Calculated properties

Within RPBE on r2SCAN geometries, Ru dissolved in Zr [P63/mmc] (remark: the same calculation in r2SCAN missed its lab check) is found to have an equilibrium interstitial diffusion activation energy Q, measured from its lowest-energy site of 0.98 eV.
Co dissolved in NiSi [Pnma] (rich limits set by the pure elements or spontaneous vacancies, ignoring other compounds) was studied in PBEsol on r2SCAN geometries (remark: not checked against measurements), where its activation energy for interstitial diffusion at equilibrium under Ni-rich conditions, referenced to the most stable site equals 3.11 eV and its activation energy for interstitial diffusion at equilibrium under Si-rich conditions, referenced to the most stable site equals 4.30 eV.
Au dissolved in CoSi2 [Fm-3m] (rich limits set by the pure elements or spontaneous vacancies, ignoring other compounds) was studied in DFT-r2SCAN (remark: not checked against measurements; a lower, disordered structure isn't counted; this route is in doubt), where its activation energy for interstitial diffusion at equilibrium under Co-rich conditions, referenced to the most stable site equals 3.16 eV and its activation energy for interstitial diffusion at equilibrium under Si-rich conditions, referenced to the most stable site equals 4.06 eV.
Ge dissolved in MoSi2 [I4/mmm] (rich limits set by the pure elements or spontaneous vacancies, ignoring other compounds) was studied in DFT-r2SCAN (remark: not checked against measurements; may not be converged with the cell's size; a lower, disordered structure isn't counted; this route is in doubt), where its activation energy for interstitial diffusion at equilibrium under Mo-rich conditions, referenced to the most stable site equals 6.89 eV and its activation energy for interstitial diffusion at equilibrium under Si-rich conditions, referenced to the most stable site equals 6.19 eV.
Within PBEsol on r2SCAN geometries, Mo dissolved in HfN [Fm-3m] (rich limits set by the pure elements or spontaneous vacancies, ignoring other compounds) (remark: not checked against measurements) is found to have an activation energy for interstitial diffusion at equilibrium under Hf-rich conditions, referenced to the most stable site of 9.72 eV and an activation energy for interstitial diffusion at equilibrium under N-rich conditions, referenced to the most stable site of 11.62 eV.
Within DFT-r2SCAN, dissolved Cu in MoP [P-6m2] (rich limits set by the pure elements or spontaneous vacancies, ignoring other compounds) (remark: not checked against measurements) is found to have an activation energy for interstitial diffusion at equilibrium under Mo-rich conditions, referenced to the most stable site of 4.02 eV and an activation energy for interstitial diffusion at equilibrium under P-rich conditions, referenced to the most stable site of 4.29 eV.
Within optB86b-vdW on r2SCAN geometries, Ru dissolved in Ti5Si3 [P63/mcm] (rich limits set by the pure elements or spontaneous vacancies, ignoring other compounds) (remark: not checked against measurements) is found to have an activation energy for interstitial diffusion at equilibrium under Ti-rich conditions, referenced to the most stable site of 1.71 eV and an activation energy for interstitial diffusion at equilibrium under Si-rich conditions, referenced to the most stable site of 2.60 eV.
Co dissolved in MoN [Pnma] (rich limits set by the pure elements or spontaneous vacancies, ignoring other compounds) was studied in DFT-r2SCAN (remark: not checked against measurements; the perfect host can distort, which makes this less sure; this route is in doubt), where its activation energy for interstitial diffusion at equilibrium under Mo-rich conditions, referenced to the most stable site equals 6.12 eV and its activation energy for interstitial diffusion at equilibrium under N-rich conditions, referenced to the most stable site equals 7.15 eV.
Within PBEsol on r2SCAN geometries, Cu dissolved in ZrC [Fm-3m] (rich limits set by the pure elements or spontaneous vacancies, ignoring other compounds) (remark: not checked against measurements) is found to have an activation energy for interstitial diffusion at equilibrium under Zr-rich conditions, referenced to the most stable site of 4.39 eV and an activation energy for interstitial diffusion at equilibrium under C-rich conditions, referenced to the most stable site of 3.42 eV.
Within PBEsol on r2SCAN geometries, dissolved Ru in Ta [P42/mnm] (remark: the same calculation in r2SCAN missed its lab check) is found to have an equilibrium interstitial diffusion activation energy Q, measured from its lowest-energy site of 4.36 eV.
Dissolved Cu in W2C [P-31m] (rich limits set by the pure elements or spontaneous vacancies, ignoring other compounds) was studied in PBEsol on r2SCAN geometries (remark: not checked against measurements), where its activation energy for interstitial diffusion at equilibrium under W-rich conditions, referenced to the most stable site equals 3.94 eV and its activation energy for interstitial diffusion at equilibrium under C-rich conditions, referenced to the most stable site equals 4.05 eV.
Ni dissolved in TiSi2 [Fddd] (rich limits set by the pure elements or spontaneous vacancies, ignoring other compounds) was studied in DFT-r2SCAN (remark: not checked against measurements), where its activation energy for interstitial diffusion at equilibrium under Ti-rich conditions, referenced to the most stable site equals 1.92 eV and its activation energy for interstitial diffusion at equilibrium under Si-rich conditions, referenced to the most stable site equals 1.88 eV.